When Re2/Ag(111) (best structure from the search, no reaction with the substrate) is calculated with RPBE (remark: the same calculation in r2SCAN+rVV10 missed its lab check), the binding energy per atom against isolated adatoms (positive if bound) is 1.49 eV, the energy to detach one atom as an isolated adatom is 2.97 eV, the energy per atom relative to the bulk metal is 4.12 eV and the binding energy per atom against free atoms (positive if bound) is 2.93 eV.